crystal; case; functional; remark; result
Na + V system (two neutral atoms in free space); lowest electronic state found, classical scattering by the repulsive part of the potential, by centre-of-mass energy; scalar-relativistic LDA; not checked against measurements; "diffusion cross-section Q⁽¹⁾ at E = 100 eV 2.80 Å²; diffusion cross-section Q⁽¹⁾ at E = 300 eV 1.48 Å²; diffusion cross-section Q⁽¹⁾ at E = 1000 eV 0.686 Å²; diffusion cross-section Q⁽¹⁾ at E = 3000 eV 0.305 Å²"
Σ9 (221)[1-10] symmetric tilt grain boundary in rock-salt TaC; -; DFT-r2SCAN; not checked against measurements; ideal work of separation 4.95 J/m2